Simulation summary

r2SCAN gives EuCuSeF (space group P4/nmm, tetragonal) an electron density of states mass of 0.17 m_e, an effective density of conduction states at 300 K of 1.7e+18 per cm³, a distance to the next conduction band of its spin of 0.54 eV, a distance to the conduction bottom of the other spin of 0.37 eV, a hole density of states mass of 44 m_e and an effective density of valence states at 300 K of 7.4e+21 per cm³. r2SCAN+rVV10 predicts that K3GdCl6 (space group P2_1/c, monoclinic) has an electron density of states mass of 29 m_e, an effective density of conduction states at 300 K of 4e+21 per cm³, a distance to the next conduction band of its spin of 0.00 eV, a distance to the conduction bottom of the other spin of 1.21 eV, a hole mass of 8.9 m_e and a hole density of states mass of 4.5 m_e. r2SCAN+rVV10 gives K3CdCl5 (space group I4/mcm, tetragonal) an electron density of states mass of 0.56 m_e, an effective density of conduction states at 300 K of 1e+19 per cm³, a distance to the next conduction band of 1.13 eV, a hole mass of 7.2 m_e, a hole density of states mass of 5.2 m_e and an effective density of valence states at 300 K of 3e+20 per cm³. r2SCAN predicts that NbO(PO4) (space group Cc, monoclinic) has an electron density of states mass of 2.2 m_e, an effective density of conduction states at 300 K of 8e+19 per cm³, a distance to the next conduction band of 0.21 eV, a hole mass of 3.3 m_e, a hole density of states mass of 6.2 m_e and an effective density of valence states at 300 K of 3.9e+20 per cm³. r2SCAN+rVV10 predicts that Tl2CaGeBr6 (space group R3, rhombohedral) has an electron density of states mass of 1.2 m_e, an effective density of conduction states at 300 K of 3.1e+19 per cm³, a distance to the next conduction band of 0.18 eV, a hole mass of 2.0 m_e, a hole density of states mass of 1.7 m_e and an effective density of valence states at 300 K of 5.6e+19 per cm³. r2SCAN+U+rVV10 predicts that BaCu2MnCl8 (space group C2/m, monoclinic) has an electron density of states mass of 1.3 m_e, an effective density of conduction states at 300 K of 3.6e+19 per cm³, a distance to the next conduction band of its spin of 0.22 eV, a distance to the conduction bottom of the other spin of 3.78 eV, a hole mass of 1.5 m_e and a hole density of states mass of 2.4 m_e. r2SCAN+rVV10 gives Rb3PaSn2S6 (space group C2/m) an electron density of states mass of 15 m_e, an effective density of conduction states at 300 K of 1.5e+21 per cm³, a distance to the next conduction band of 0.08 eV, a hole mass of 0.90 m_e, a hole density of states mass of 2.2 m_e and an effective density of valence states at 300 K of 8.4e+19 per cm³. r2SCAN predicts that RbSi3BO8 (space group C2, monoclinic) has an electron density of states mass of 0.50 m_e, an effective density of conduction states at 300 K of 9e+18 per cm³, a distance to the next conduction band of 2.12 eV, a hole mass of 6.6 m_e, a hole density of states mass of 8.8 m_e and an effective density of valence states at 300 K of 6.6e+20 per cm³. r2SCAN gives Cs2CuF4 (space group Cmce, orthorhombic) an electron density of states mass of 18 m_e, an effective density of conduction states at 300 K of 2e+21 per cm³, a distance to the next conduction band of its spin of 0.00 eV, a distance to the conduction bottom of the other spin of 2.70 eV, a hole mass of 8.0 m_e and a hole density of states mass of 10 m_e. r2SCAN predicts that Ta2NbO6 (space group P42/mnm) has an electron density of states mass of 3.5 m_e, an effective density of conduction states at 300 K of 1.6e+20 per cm³, a distance to the next conduction band of its spin of 0.00 eV, a hole mass of 2.1 m_e, a hole density of states mass of 4.1 m_e and an effective density of valence states at 300 K of 2.1e+20 per cm³. r2SCAN+rVV10 predicts that Cs2NiCrS4 (space group Fddd, orthorhombic) has an electron density of states mass of 3.0 m_e, an effective density of conduction states at 300 K of 1.3e+20 per cm³, a distance to the next conduction band of its spin of 0.00 eV, a distance to the conduction bottom of the other spin of 0.31 eV, a hole mass of 2.4 m_e and a hole density of states mass of 4.5 m_e. r2SCAN+U gives SmMn2O5 mullite an electron density of states mass of 5.1 m_e, an effective density of conduction states at 300 K of 2.9e+20 per cm³, a distance to the next conduction band of its spin of 0.00 eV, a hole mass of 6.7 m_e, a hole density of states mass of 6.9 m_e and an effective density of valence states at 300 K of 4.6e+20 per cm³. r2SCAN gives cubic BaZrO3 (space group Pm-3m) an electron density of states mass of 1.5 m_e, an effective density of conduction states at 300 K of 4.8e+19 per cm³, a distance to the next conduction band of 0.00 eV, a hole mass of 2.0 m_e, a hole density of states mass of 6.8 m_e and an effective density of valence states at 300 K of 4.4e+20 per cm³. r2SCAN+rVV10 gives C16H9MnO6 (space group P-1, triclinic) an electron density of states mass of 6.3 m_e, an effective density of conduction states at 300 K of 4e+20 per cm³, a distance to the next conduction band of 0.00 eV, a hole density of states mass of 19 m_e, an effective density of valence states at 300 K of 2e+21 per cm³ and a distance to the next valence band of 0.00 eV. r2SCAN gives AgBiIn4S8 (space group R3m) an electron density of states mass of 0.24 m_e, an effective density of conduction states at 300 K of 2.9e+18 per cm³, a distance to the next conduction band of 1.09 eV, a hole mass of 1.4 m_e, a hole density of states mass of 6.2 m_e and an effective density of valence states at 300 K of 3.9e+20 per cm³. r2SCAN+U+rVV10 predicts that UTiI6 (space group C2/m, monoclinic) has an electron density of states mass of 3.5 m_e, an effective density of conduction states at 300 K of 1.6e+20 per cm³, a distance to the next conduction band of its spin of 0.23 eV, a distance to the conduction bottom of the other spin of 1.18 eV, a hole mass of 5.2 m_e and a hole density of states mass of 2.8 m_e.